Simulation summary

rutile-type TiO$_2$, film orientation: (111), biaxial strain: -1%, space group: C2/m, axes: ideal rutile cell with a ≤ b | PBEsol (remark: the same calculation in r2SCAN+rVV10 missed its lab check; its symmetry isn't settled; r2SCAN+rVV10 missed a lab check of how strain shifts anatase's soft mode; undoped rutile TiO2 comes out much too soft) | soft-mode frequency along a 65 cm-1 | soft-mode frequency along b 65 cm-1 | soft-mode frequency along c 65 cm-1 | soft-mode share of the ionic permittivity along a 0.28 | soft-mode share of the ionic permittivity along b 0.28 | soft-mode share of the ionic permittivity along c 0.53
anatase TiO2 with 2 Al for Ti and 1 Mo for Ti in 8 formula units, lowest arrangement found, stress-free, space group Cm, the ideal anatase cell's axes a ≤ b | r2SCAN+rVV10 (remark: this method missed its lab check) | soft-mode frequency along a 207 cm-1 | soft-mode frequency along b 154 cm-1 | soft-mode frequency along c 260 cm-1 | soft-mode share of the ionic permittivity along a 0.16 | soft-mode share of the ionic permittivity along b 0.12 | soft-mode share of the ionic permittivity along c 0.20
perovskite polymorph of SrTiO$_3$, P-1 film in (111) orientation, strained 0% along both in-plane directions, a ≤ b ≤ c in the pseudocubic basis | LDA (remark: the same calculation in r2SCAN+rVV10 missed its lab check; functionals disagree on whether it's polar; r2SCAN+rVV10 missed a lab check of how strain shifts anatase's soft mode; omits the quantum motion that keeps real SrTiO3 non-polar) | soft-mode frequency along a 41 cm-1 | soft-mode frequency along b 41 cm-1 | soft-mode frequency along c 81 cm-1 | soft-mode share of the ionic permittivity along a 0.53 | soft-mode share of the ionic permittivity along b 0.71 | soft-mode share of the ionic permittivity along c 0.87
rutile TiO2 with 1 Mg for Ti and 1 O vacancy in 8 formula units, lowest arrangement found, (001) film at +2% biaxial strain, space group P1, the ideal rutile cell's axes a ≤ b | PBEsol (remark: the same calculation in r2SCAN+rVV10 missed its lab check; functionals disagree on whether it's polar; the cell is polar, so this may be a frozen ferroelectric's response; r2SCAN+rVV10 missed a lab check of how strain shifts anatase's soft mode; undoped rutile TiO2 comes out much too soft) | soft-mode frequency along a 65 cm-1 | soft-mode frequency along b 65 cm-1 | soft-mode frequency along c 87 cm-1 | soft-mode share of the ionic permittivity along a 0.31 | soft-mode share of the ionic permittivity along b 0.35 | soft-mode share of the ionic permittivity along c 0.68